{"formula": "ThTiO4", "sg": "I41/amd", "xc": "r²SCAN", "highest vibration at Γ, without the longitudinal shift [cm⁻¹]": 833, "strongest Raman line between 120 and 400 cm⁻¹ [cm⁻¹]": 356, "scattering efficiency of the strongest Raman line between 120 and 400 cm⁻¹ [10⁻⁹ per cm and steradian]": 253.3, "scattering efficiency of all the Raman lines between 120 and 400 cm⁻¹, longitudinal ones aside [10⁻⁹ per cm and steradian]": 456.6, "share of the strongest Raman line between 120 and 400 cm⁻¹ in the spectrum's area [%]": 29}